Computed values

Crystal, Symmetry, System, Theory, Remark, Result
molybdenum hemicarbide (Mo2C), "Pbcn, #60", "vacancy-mediated migration of K, on Mo's site, paired with a vacancy of Mo, axes a < c < b, rich limits set by the pure elements or spontaneous vacancies, ignoring other compounds", optB86b-vdW on r2SCAN geometries, the same calculation in r2SCAN missed its lab check; diffusion in real samples may be far faster, activation energy of diffusion with equilibrium vacancies (Mo-rich) 4.92 eV; activation energy of diffusion with equilibrium vacancies (C-rich) 4.64 eV
iridium monosilicide (IrSi), "Pnma, #62", "vacancy-mediated migration of Cu, on Si's site, paired with a vacancy of Si, axes b < a < c, rich limits set by the pure elements or spontaneous vacancies, ignoring other compounds", DFT (r2SCAN), this method missed its lab check; diffusion in real samples may be far faster, activation energy of diffusion with equilibrium vacancies (Ir-rich) 2.50 eV; activation energy of diffusion with equilibrium vacancies (Si-rich) 3.96 eV
nickel disilicide (NiSi2), "Fm-3m, #225", "vacancy-mediated migration of Rh, on Si's site, paired with a vacancy of Si, rich limits set by the pure elements or spontaneous vacancies, ignoring other compounds", RPBE on r2SCAN geometries, "the same calculation in r2SCAN missed its lab check; a lower, disordered structure isn't counted; may not be converged with the cell's size; an upper bound; diffusion in real samples may be far faster", activation energy of diffusion with equilibrium vacancies (Ni-rich) 1.64 eV; activation energy of diffusion with equilibrium vacancies (Si-rich) 2.11 eV
TaSi2, P6222, "Sc migration by the vacancy mechanism, on Ta's site, paired with a vacancy of Ta, rich limits set by the pure elements or spontaneous vacancies, ignoring other compounds", DFT (r2SCAN), this method missed its lab check; an upper bound; diffusion in real samples may be far faster, activation energy of diffusion with equilibrium vacancies (Ta-rich) 9.11 eV; activation energy of diffusion with equilibrium vacancies (Si-rich) 7.73 eV
divanadium nitride (V2N), "P-31m, #162", "vacancy-mediated migration of Mg, on V's site, paired with a vacancy of V, rich limits set by the pure elements or spontaneous vacancies, ignoring other compounds", optB86b-vdW on r2SCAN geometries, the same calculation in r2SCAN missed its lab check; diffusion in real samples may be far faster, activation energy of diffusion with equilibrium vacancies (V-rich) 5.32 eV; activation energy of diffusion with equilibrium vacancies (N-rich) 3.68 eV
zirconium disilicide (ZrSi2), "Cmcm, #63", "vacancy-mediated migration of Bi, on Si's site, paired with a vacancy of Si, axes c < a < b, rich limits set by the pure elements or spontaneous vacancies, ignoring other compounds", PBEsol on r2SCAN geometries, the same calculation in r2SCAN missed its lab check; diffusion in real samples may be far faster, activation energy of diffusion with equilibrium vacancies (Zr-rich) 0.60 eV; activation energy of diffusion with equilibrium vacancies (Si-rich) 1.74 eV
HfN, Fm-3m, "Fe migration by the vacancy mechanism, on N's site, paired with a vacancy of N, rich limits set by the pure elements or spontaneous vacancies, ignoring other compounds", RPBE on r2SCAN geometries, the same calculation in r2SCAN missed its lab check; diffusion in real samples may be far faster, activation energy of diffusion with equilibrium vacancies (Hf-rich) 2.38 eV; activation energy of diffusion with equilibrium vacancies (N-rich) 3.14 eV
MoN, Pnma, "Be migration by the vacancy mechanism, on Mo's site, paired with a vacancy of Mo, axes b < c < a, rich limits set by the pure elements or spontaneous vacancies, ignoring other compounds", DFT (r2SCAN), "this method missed its lab check; the perfect host can distort, which makes this less sure; a structure wasn't relaxed in its final electronic state; diffusion in real samples may be far faster", activation energy of diffusion with equilibrium vacancies (Mo-rich) 2.94 eV; activation energy of diffusion with equilibrium vacancies (N-rich) 1.91 eV